First-principles data

N-type carriers in K2AgBi (Cmcm, orthorhombic) was studied in HSE06 with spin–orbit coupling, where its S at carrier concentration 1e+18 cm⁻³ and T = 300 K equals -280 μV K⁻¹, its S at carrier concentration 1e+19 cm⁻³ and T = 300 K equals -111 μV K⁻¹ and its S at carrier concentration 1e+20 cm⁻³ and T = 300 K equals -50 μV K⁻¹.

Within HSE06 with spin–orbit coupling, valence-band holes in La2SnO2S3 (Pnma, orthorhombic) is found to have a S at carrier concentration 1e+18 cm⁻³ and T = 300 K of 478 μV K⁻¹, a S at carrier concentration 1e+19 cm⁻³ and T = 300 K of 286 μV K⁻¹, a S at carrier concentration 1e+20 cm⁻³ and T = 300 K of 134 μV K⁻¹ and a S at carrier concentration 1e+21 cm⁻³ and T = 300 K of 75 μV K⁻¹.

Within r2SCAN with spin–orbit coupling, electrons in CsClO4 (Pnma) is found to have a S at carrier concentration 1e+18 cm⁻³ and T = 300 K of -416 μV K⁻¹, a S at carrier concentration 1e+19 cm⁻³ and T = 300 K of -225 μV K⁻¹ and a S at carrier concentration 1e+20 cm⁻³ and T = 300 K of -74 μV K⁻¹.

Holes in Sb3AsTe6 (P21/m) was studied in r2SCAN with spin–orbit coupling (remark: The undoped crystal's own electrons and holes change the coefficient by 10 μV/K or more up to 10¹⁹ per cm³ at 300 K, up to 10²⁰ at 600 K and up to 10²⁰ at 900 K, and the second set's often at heavier doping and lower temperature too. Those values, of which some even have their sign reversed, hang on the gap, and on giving electrons and holes the same relaxation time. r2SCAN usually makes a gap too narrow. HSE06 gives these bands a gap of 0.28 eV), where its S at carrier concentration 1e+18 cm⁻³ and T = 300 K equals -74 μV K⁻¹, its S at carrier concentration 1e+19 cm⁻³ and T = 300 K equals 292 μV K⁻¹, its S at carrier concentration 1e+20 cm⁻³ and T = 300 K equals 176 μV K⁻¹ and its S at carrier concentration 1e+21 cm⁻³ and T = 300 K equals 35 μV K⁻¹.

Within r2SCAN with spin–orbit coupling, valence-band holes in CsCOF3 (P21/c, monoclinic) (remark: The holes are so heavy that they may hop rather than move in bands, which the calculation assumes) is found to have a S at carrier concentration 1e+18 cm⁻³ and T = 300 K of 821 μV K⁻¹, a S at carrier concentration 1e+19 cm⁻³ and T = 300 K of 623 μV K⁻¹, a S at carrier concentration 1e+20 cm⁻³ and T = 300 K of 424 μV K⁻¹ and a S at carrier concentration 1e+21 cm⁻³ and T = 300 K of 226 μV K⁻¹.

Within r2SCAN with spin–orbit coupling, n-type carriers in MoN2 (P63/mmc, hexagonal) (remark: The undoped crystal's own electrons and holes change the coefficient by 10 μV/K or more up to 10¹⁸ per cm³ at 900 K, and the second set's often at heavier doping and lower temperature too. Those values hang on the gap, and on giving electrons and holes the same relaxation time. r2SCAN usually makes a gap too narrow. HSE06 gives these bands a gap of 1.50 eV) is found to have a S at carrier concentration 1e+18 cm⁻³ and T = 300 K of -615 μV K⁻¹, a S at carrier concentration 1e+19 cm⁻³ and T = 300 K of -421 μV K⁻¹, a S at carrier concentration 1e+20 cm⁻³ and T = 300 K of -254 μV K⁻¹ and a S at carrier concentration 1e+21 cm⁻³ and T = 300 K of -134 μV K⁻¹.

N-type carriers in Cu3VTe2S2 (Cmm2, orthorhombic) was studied in r2SCAN with spin–orbit coupling (remark: The undoped crystal's own electrons and holes change the coefficient by 10 μV/K or more up to 10¹⁸ per cm³ at 600 K and up to 10²⁰ at 900 K, and the second set's often at heavier doping and lower temperature too. Those values, of which some even have their sign reversed, hang on the gap, and on giving electrons and holes the same relaxation time. r2SCAN usually makes a gap too narrow), where its S at carrier concentration 1e+18 cm⁻³ and T = 300 K equals -628 μV K⁻¹, its S at carrier concentration 1e+19 cm⁻³ and T = 300 K equals -432 μV K⁻¹, its S at carrier concentration 1e+20 cm⁻³ and T = 300 K equals -251 μV K⁻¹ and its S at carrier concentration 1e+21 cm⁻³ and T = 300 K equals -116 μV K⁻¹.

Holes in ErSCl (Pmmn) was studied in HSE06, where its S at carrier concentration 1e+18 cm⁻³ and T = 300 K equals 564 μV K⁻¹, its S at carrier concentration 1e+19 cm⁻³ and T = 300 K equals 368 μV K⁻¹, its S at carrier concentration 1e+20 cm⁻³ and T = 300 K equals 183 μV K⁻¹ and its S at carrier concentration 1e+21 cm⁻³ and T = 300 K equals 47 μV K⁻¹.